Computed values

Crystal & System & Functional & Remark & Result \\
\hline
stack of MoS2, WS2 and WS2 (bottom to top) in AbA BcB CaC stacking & sites labeled bottom to top, uppercase for anions and lowercase for cations, strained to the same lattice parameter & LDA & not checked against measurements & vertical distance between the adjacent surface atomic planes of layers 1 and 2, counted from the bottom 2.918 Å; vertical distance between the adjacent surface atomic planes of layers 2 and 3, counted from the bottom 2.939 Å \\
O interstitial defect in amorphous InGaZnO4, cooling rate = 270 K/ps & charge 0, as a peroxide ion, with O bonded to Ga at 2.10 Å, In at 2.19 Å, Ga at 2.28 Å, and O bonded to In at 2.22 Å, In at 2.24 Å & r²SCAN & a learned potential made the glass & d(O–O) 1.515 Å; highest harmonic vibrational frequency of the defect atoms (host fixed) 831 1/cm; mean Bader charge on those oxygen atoms -0.73 e \\
[ReO2Cl2(OH)(H2O)](aq) & distorted octahedral, S = 0 & ωB97M-V/SMD//B3LYP-D4 with no outer waters & - & intrinsic atomic orbital partial charge on rhenium 2.04 e; mean IAO partial charge on the Cl ligands -0.48 e; mean IAO partial charge per oxo oxygen -0.47 e; net IAO charge on coordinated hydroxide -0.29 e; aqua ligand charge (IAO) 0.14 e; charge of the most positive hydrogen atom in the intrinsic atomic orbital basis 0.443 e \\
gas-phase ion-pair dissociation e⁻ + CHF2Br → CHFBr⁺ + F⁻ + e⁻ & - & r2SCAN-D4//ωB97X-D3(BJ) & not checked against measurements & reaction threshold energy from thermochemistry at 0 K 10.01 eV \\